DFT results

| Compound | Case | Theory | Remark | C_Q(¹⁷O) [MHz] |
|---|---|---|---|---|
| amorphous indium gallium zinc oxide with an atomic ratio of In:Ga:Zn = 5:1:3 | O atom (bonded to 2 In and 2 Zn; 3.09 Å from the defect) at an O vacancy holding one H (charge -1; as H on metal; the missing O was bonded to 1 In, 1 Ga and 1 Zn; nearest metals Zn at 1.5 Å, In at 2.1 Å, Ga at 2.5 Å, Zn at 3.3 Å and Zn at 3.4 Å) | HSE06 on r²SCAN geometries | such values missed their lab check; a learned potential made the glass; it may ionize in a larger cell; metals trap two of the electrons, and in HSE06 such forms are almost never as stable as charge +1 | -0.87 |